Calculated properties

| crystal | symmetry | case | method | remark | formation enthalpy [eV] |
|---|---|---|---|---|---|
| SnGe₂N₄ | No. 122 | neutral N vacancy, relative to the pure elements, supercell of 28 atoms | r²SCAN+rVV10 | - | 2.12 |
| BaPdSnSi₂ | No. 107 | neutral Pd antisite on the Si site, relative to the pure elements, supercell of 25 atoms | hybrid DFT (HSE06) | doubtful: it includes the strain energy of another functional's geometry | -0.37 |
| TaMoIr₂ | No. 123 | neutral Ir vacancy, relative to the pure elements, supercell of 32 atoms | PET-OMAD-S (machine-learned potential) | - | 3.47 |
| Y₂Hf₂N₃ | No. 12 | neutral Y vacancy, relative to the pure elements, supercell of 35 atoms | hybrid DFT (HSE06) | doubtful: it includes the strain energy of another functional's geometry | 3.90 |
| RaHfS₃ | No. 38 | neutral native S interstitial, relative to the pure elements, supercell of 30 atoms | DFT (PBEsol) | doubtful | 2.49 |
| BaIrPtGa₂ | No. 129 | neutral Ga vacancy (5-fold site), relative to the pure elements, supercell of 30 atoms | DFT-LDA | doubtful: it includes the strain energy of another functional's geometry | 3.24 |
| Al2TaNbO8 | Cm | neutral Al vacancy (site 1 of 2), 36-atom cell, from the pure elements | DFT (r2SCAN) | - | 13.66 |
| MgHfNi4 | F-43m | neutral Ni vacancy, 24-atom cell, from the pure elements | PET-OMat-S (machine-learned potential) | - | 1.96 |
| Heusler ZrAu₂In | No. 225 | neutral Zr antisite on the In site, relative to the pure elements, supercell of 32 atoms | BLYP | doubtful: it includes the strain energy of another functional's geometry | -0.29 |
| Sc₂Rh₅AlB₂ | No. 127 | neutral Rh antisite on the Al site, relative to the pure elements, supercell of 40 atoms | SG4 | doubtful: it includes the strain energy of another functional's geometry | 3.12 |
| CsCrTe₂ | No. 160 | neutral Cs vacancy, relative to the pure elements, supercell of 28 atoms | revTPSS | doubtful: it includes the strain energy of another functional's geometry | 1.46 |
| calcium diselenite (CaSe₂O₅) | No. 15 | neutral Cu interstitial, relative to the pure elements, supercell of 32 atoms | r²SCAN+D3(BJ)-ATM | doubtful: it includes the strain energy of another functional's geometry | 1.58 |
| Hf₇TiC₆N₂ | No. 8 | neutral N vacancy (site 1 of 2), relative to the pure elements, supercell of 32 atoms | DFT (r2SCAN) | doubtful | 3.82 |
| Ti4C2AsP | P-6m2 | neutral C-on-As antisite, 32-atom cell, from the pure elements | r²SCAN+D3(BJ) | - | 2.90 |
| WMoIr3Co3 | P-6m2 | neutral Co vacancy, 24-atom cell, from the pure elements | PET-OMat-S (machine-learned potential) | - | 2.01 |
| Al4N2PAs | R3m | neutral P-on-As antisite, 32-atom cell, from the pure elements | DFT (PBEsol) | - | -0.61 |
| K₃PdH₅ | No. 127 | neutral Pd vacancy, relative to the pure elements, supercell of 36 atoms | DFT (PBEsol) | - | 3.09 |
| Cd4Hg2S5Se | P3m1 | neutral Ne interstitial, 36-atom cell, from the pure elements | DFT (r2SCAN) | - | 0.60 |
| Pt₂Pd₅Al | No. 55 | neutral Pd vacancy (site 3 of 3), relative to the pure elements, supercell of 32 atoms | SCAN+rVV10 | doubtful: it includes the strain energy of another functional's geometry | 1.59 |
| Li₂TeCl₆ | No. 162 | neutral Cl vacancy, relative to the pure elements, supercell of 27 atoms | PET-OMat-S+D3(BJ) (machine-learned potential) | - | 2.41 |
| Zr₅Pb₃Te | No. 193 | neutral Zr vacancy (7-fold site), relative to the pure elements, supercell of 36 atoms | DFT (r2SCAN) | - | 1.28 |
| Ba₂Au₅As₃ | No. 115 | neutral Au antisite on the Ba site, relative to the pure elements, supercell of 30 atoms | hybrid DFT (HSE06) | doubtful: it includes the strain energy of another functional's geometry | 3.29 |
| MgY₃N | No. 221 | neutral Mg vacancy, relative to the pure elements, supercell of 40 atoms | SevenNet-0 (machine-learned potential) | - | 0.64 |
| FeCoSn₄ | No. 97 | neutral Sn vacancy, relative to the pure elements, supercell of 24 atoms | MACE-MPA-0 (machine-learned potential) | - | 1.10 |